DFT results

We ran ωB97M-V//ωB97X-D3(BJ) on gaseous CoCp(CO)(NMe3) (name: carbonyl(cyclopentadienyl)(trimethylamine)cobalt) (remark: a ground state's spin is unsure) and found that its energy change of the cation on relaxation from the neutral geometry is -0.59 eV.
We ran ωB97M-V//ωB97X-D3(BJ) on gaseous V(O)Et3 (name: triethyloxovanadium) and found that its ΔE_relax (cation, neutral geometry → rearranged cation geometry) is -3.31 eV and its ΔE for anion relaxation from the neutral equilibrium structure is -0.58 eV.
We ran ωB97M-V//ωB97X-D3(BJ) on gaseous MnCp(CO)2(N2) (name: dicarbonyl(cyclopentadienyl)(dinitrogen)manganese) and found that its energy change of the cation on relaxation from the neutral geometry is -0.36 eV.
When gaseous LaPhCl2 (name: dichloro(phenyl)lanthanum) is calculated with ωB97M-V//ωB97X-D3(BJ), the ΔE_relax (cation, neutral geometry → rearranged cation geometry) is -1.50 eV and the energy of the relaxed, rearranged anion relative to the anion at the neutral geometry is -0.11 eV.